DFT results

r²SCAN+rVV10 run on wurtzite GaN co-doped with Ca (16.7% of cation sites) and Ti (16.7% of cation sites), zero pressure, one Ga₃₂Ca₈Ti₈N₄₈ SQS, single-domain state (remark: not checked against measurements) finished: elastic constant C11 = 262 GPa, elastic constant C12 = 129 GPa, elastic constant C13 = 110 GPa, elastic constant C33 = 242 GPa, elastic constant C44 = 68 GPa
LDA run on polar orthorhombic Hf₀.₅Zr₀.₅O₂ with Ti substituting for 12.5% of the cations, (111) epitaxial film, 0% biaxial strain, alloy modeled by one Hf₁₄Zr₁₄Ti₄O₆₄ SQS (remark: not checked against measurements) finished: mean static permittivity (at fixed strain) = 26.3, static permittivity normal to the film (at fixed strain) = 26.1, mean optical permittivity = 5.63, static permittivity along the long axis a (at fixed strain) = 23.1, static permittivity along b (at fixed strain) = 29.1, static permittivity along the polar axis c (at fixed strain) = 26.8
r²SCAN molecular dynamics run on initially bare monoclinic HfO2(-111), then modified (O replaced by 2 F: 5.3 per nm²), recoil ejection of HfF from the surface, kick along the outward normal to the group HfF as a whole, which has 3 Hf-O and 4 Hf-F bonds to the surface and whose Hf lies 1.86 Å below the highest atom, 1.31 nm² cell at 0 K, one trajectory after a recoil of 20.54 eV (remark: may be off, as the trajectory didn't conserve energy well) finished: rise of the HfF (at 13.13 fs) = 0.580 Å, rise of the HfF (at 23.66 fs) = 1.03 Å, rise of the HfF (at 37.04 fs) = 1.55 Å, rise of the HfF (at 51.36 fs) = 2.04 Å, rise of the HfF (at 68.49 fs) = 2.53 Å, rise of the HfF (at 88.5 fs) = 3.02 Å
LAK + Landauer transport run on bcc Mo Σ9 (114)[11̄0] symmetrical tilt grain boundary containing Mg, substitutional (Mo replaced), solute loading 4.75 atoms per nm² (remark: the same calculation in r2SCAN missed its lab check on pure metals' clean boundaries; may not be converged) finished: specific resistance added to the clean boundary's = 0.253 fΩ m², specific resistance = 1.21 fΩ m², mean electron reflection probability = 58.9 %, Landauer conductance per area = 0.4864 ×10¹⁵ S/m²
ωB97M-V//ωB97X-D3(BJ) run on gaseous Ni(CH3O)(acac), acac: acetylacetonate finished: ground-state spin multiplicity = 3
r²SCAN run on In-Ga-Zn oxide (amorphous, 1:1:2 metal atomic ratio), O atom (bonded to 1 In and 3 Zn; 2.06 Å from the defect) at an O vacancy (charge +2; the missing O was bonded to 2 In and 2 Zn; nearest metals Zn at 1.7 Å, In at 2.6 Å, Ga at 3.0 Å, Zn at 3.1 Å and Zn at 3.2 Å) (remark: not checked against measurements; a learned potential made the glass; includes a lasting rearrangement of the glass; without the cell's charged background, about 0.2 eV higher per unit of positive charge; with the core hole its sign may differ) finished: initial-state O 1s binding-energy shift (relative to its element's mean in the defect-free film) = 0.26 eV, initial-state O 1s binding-energy shift (relative to the same atom without the defect) = 0.51 eV
r²SCAN run on SiGe (F-43m) with Sb on 1.56% of the Si sites (3.7×10²⁰ cm⁻³), ordered alloy, periodic array of neutral dopants, at the undoped r2SCAN lattice, no spin-orbit coupling (remark: not checked against measurements) finished: number of free electrons per dopant = 1
PBE0-D3(BJ)//ωB97X-D3(BJ) run on gas-phase reaction MoO2Br2 + Si(OH)2(OSiH3)2 → MoO2(OSi(OH)(OSiH3)2)Br + HBr, second reactant: a molecular model of a geminal silanol; surface modeled: silica (remark: not checked against measurements; another of the model's groups binds in the highest saddle, which may lie too low) finished: activation enthalpy at 298 K (from separated reactants, singlet path) = 25.7 kJ/mol
DD-PBE0 run on substitutional nitrogen impurity (N_O) in low-density (5.53 g cm⁻³) amorphous InGaZnO₄, mean over sites, Fermi level at the conduction band minimum, against ½N₂ and ½O₂ (remark: a learned potential made the glass; not checked against measurements, and a related check on crystals missed) finished: formation energy (charge +1) = 6.01 eV, formation energy (charge -1) = 3.36 eV
r²SCAN+rVV10 run on polar o-phase (Pca21) Hf₀.₅Zr₀.₅O₂ (001) film with 2 layers of metal ions and vacuum on both sides, polar axis: c, ordering: alternate Hf/Zr planes, positive face: F⁻ added, negative face: O → F, count on each face: 1 per 26 Å² cell (remark: not checked against measurements; it may have no barrier to the lower form; only metastable; the k-mesh can miss a band edge) finished: electron affinity (from the bulk band edge, polarization's positive face) = 3.19 eV, electron affinity (from the bulk band edge, polarization's negative face) = 3.16 eV
PBE0-D3(BJ)//ωB97X-D3(BJ) run on intermediate along the protonolysis pathway IrF₆(g) + HCl(g) → IrClF₅(g) + HF(g), quartet, whose only reacting bonds are the old Ir-F and the new H-F (remark: not checked against measurements; strong spin-orbit coupling is left out) finished: enthalpy at 298 K relative to the separated reactants = 57.7 kJ/mol
RPBE + transition-state theory with r²SCAN vibrations run on Cu vacancy on Al/Cu-terminated D513 Cu2Al3(10-10), bulk-terminated, minimum-surface-energy termination (remark: the same calculation in r2SCAN missed its lab check on pure metals' adatoms; its lowest form is Cu vacancy plus Al on Cu's site plus Cu on Al's site; this ideal face wouldn't be stable in equilibrium) finished: log10 of the defect's own diffusion coefficient in cm²/s at 300 °C (across [010]) = -9.4